VSi2 in P6222, hexagonal, C40-type structure, tensile axis [2-1-10], uniaxial stress state | r²SCAN (remark: run without spin, though a magnetic state lies lower at the highest stress) | transverse strain ε_[0001] under an applied tensile strain of 15% -2.3 % | transverse strain ε_[0001] under an applied tensile strain of 17.5% -2.8 % | transverse strain ε_[0001] under an applied tensile strain of 20% -3.4 % | transverse strain ε_[0001] under an applied tensile strain of 22.5% -4.1 %
CrSi2 in P6222, C40 structure, in tension along [10-10], other stresses relaxed | r²SCAN | transverse strain ε_⊥ orthogonal to [-12-10] and the load under an applied tensile strain of 15% -3.2 % | transverse strain ε_⊥ orthogonal to [-12-10] and the load under an applied tensile strain of 16.2% -3.5 % | transverse strain ε_⊥ orthogonal to [-12-10] and the load under an applied tensile strain of 17.5% -3.9 %
W in Im-3m, cubic, ordered alloy formed by replacing 1 out of every 16 W atoms with P, neutral W15P supercell, space group Pm-3m, uniaxial tension along [100], transverse stresses relaxed | r²SCAN | transverse strain ε_⊥ orthogonal to [010] and the load under an applied tensile strain of 13.9% -4.4 % | transverse strain ε_⊥ orthogonal to [010] and the load under an applied tensile strain of 15% -4.8 % | transverse strain ε_⊥ orthogonal to [010] and the load under an applied tensile strain of 16.2% -5.4 % | transverse strain ε_⊥ orthogonal to [010] and the load under an applied tensile strain of 17.5% -5.9 %
Ru in Fm-3m, cubic, under uniaxial tension along [110], all other stress components relaxed | r²SCAN | transverse strain ε_⊥ orthogonal to [001] and the load under an applied tensile strain of 1% 0.0 % | transverse strain ε_⊥ orthogonal to [001] and the load under an applied tensile strain of 2.5% 0.0 %
Rh in Fm-3m, cubic, constant hydrostatic P = 4 GPa, tension ∥ [111], other σ_ij relaxed, σ and ε referenced to the state under P alone | r²SCAN (remark: run without spin, though a magnetic state lies lower at the highest stress; past the first instability in r2SCAN) | transverse strain ε_⊥ orthogonal to [1-10] and the load under an applied tensile strain of 10% -1.7 % | transverse strain ε_⊥ orthogonal to [1-10] and the load under an applied tensile strain of 12.5% -2.0 % | transverse strain ε_⊥ orthogonal to [1-10] and the load under an applied tensile strain of 15% -2.3 % | transverse strain ε_⊥ orthogonal to [1-10] and the load under an applied tensile strain of 17.5% -2.6 % | transverse strain ε_⊥ orthogonal to [1-10] and the load under an applied tensile strain of 20% -2.9 % | transverse strain ε_⊥ orthogonal to [1-10] and the load under an applied tensile strain of 22.5% -3.1 %
NbN in Fm-3m, cubic, constant hydrostatic P = 8 GPa, tension ∥ [111], other σ_ij relaxed, σ and ε referenced to the state under P alone | r²SCAN (remark: in r2SCAN the structure is unstable, or nearly so, even before it's strained) | transverse strain ε_⊥ orthogonal to [1-10] and the load under an applied tensile strain of 55% -9.9 % | transverse strain ε_⊥ orthogonal to [1-10] and the load under an applied tensile strain of 57.5% -10.0 % | transverse strain ε_⊥ orthogonal to [1-10] and the load under an applied tensile strain of 60% -10.2 %
BaTiO3 in P4mm, tetragonal, tetragonal perovskite structure, tensile loading in the [101] direction, all other stress components relaxed | r²SCAN (remark: in r2SCAN the structure is unstable, or nearly so, even before it's strained) | transverse strain ε_⊥ orthogonal to [010] and the load under an applied tensile strain of 10% 2.6 % | transverse strain ε_⊥ orthogonal to [010] and the load under an applied tensile strain of 12.5% 3.4 %
Cu in Fm-3m, ordered alloy with Y on 1 of 16 Cu sites, neutral Cu15Y cell of symmetry Im-3m, in tension along [110], other stresses relaxed | r²SCAN | transverse strain ε_[001] under an applied tensile strain of 6.2% -6.2 % | transverse strain ε_[001] under an applied tensile strain of 6.9% -6.9 % | transverse strain ε_[001] under an applied tensile strain of 7.5% -7.7 %